DFT results

Within SOGGA, In2Rh2LaB (P4/mmm) is found to have an E_form of -0.49 eV atom⁻¹. ScHf2B6 (P6/mmm) was studied in PET-OMAD-S (machine-learned potential), where its E_form equals -1.02 eV atom⁻¹. Within r2SCAN-L, InY2Mg (Fm-3m) is found to have an E_form of -0.38 eV atom⁻¹. Within PBEsol, VBiO4 (C2/m) is found to have an E_form of -1.95 eV atom⁻¹. MoHfP (P-62m) was studied in PET-MAD-S 1.6 (machine-learned potential), where its E_form equals -1.04 eV atom⁻¹. AlZn2Nb (P4/mmm) was studied in PET-OMAD-S (machine-learned potential), where its E_form equals -0.29 eV atom⁻¹. Within LDA, PdKRbC2 (P3m1) is found to have an E_form of 0.07 eV atom⁻¹. Hf6CO2 (P-31m) was studied in PBEsol, where its E_form equals -1.42 eV atom⁻¹. Within optB88-vdW, In2AgLa (R3m) is found to have an E_form of -0.36 eV atom⁻¹. Within PET-OMat-S (machine-learned potential), GaIr2Mg (P4/mmm) is found to have an E_form of -0.45 eV atom⁻¹. Ag7Ni (Fm-3m) was studied in LAK, where its E_form equals 0.13 eV atom⁻¹. Within WC, Y2ScCu3O6 (C2/m) (remark: doubtful: it includes the strain energy of another functional's geometry) is found to have an E_form of -2.41 eV atom⁻¹.